Calculated properties

Crystal	Space group	Method	Result
C-face 3C-SiC(111) terminated with 2/3 N and 1/3 CH$_3$ under +2% strain	-	VASP (PBE)	grafting energy -0.319 eV per site; E$_{vac}$ − E$_{VBM}$ 4.95 eV; EA 3.72 eV
Zr$_3$Tc$_2$Ga$_3$B(10$\bar{1}$2) surface	P6$_3$/mcm, no. 193	DFT-r2SCAN	surface energy σ 2.15 J/m²